| Compound | Symmetry | Case | Functional | Remark | C_Q(⁹¹Zr) [MHz] |
|---|---|---|---|---|---|
| monoclinic ZrO2 | P21/c | Cl on O's site next to Sc on Zr's site, charge -1, spin 1/2, on the O site with 3 Zr at a mean 2.09 Å, about C1 symmetry, nucleus: Zr with 6 O at 2.11 to 2.28 Å and 1 Cl at 2.44 Å, with the most spin | r2SCAN on HSE06 geometries | not checked against measurements | -19.3 |